Calculated properties

SiI$_{2}$ adsorbed on Ni-terminated δ-Ni$_{2}$Si(100) (axes b < a < c); rev-vdW-DF2 (remark: a bond is so stretched that an adsorbate may be little more than its pieces); nearest surface Ni distance from adsorbate I 2.56 Å; nearest surface Ni distance from adsorbate Si 2.21 Å; shortest bond from adsorbate Si to surface Si 2.79 Å; intra-adsorbate Si–I bond length 3.01 Å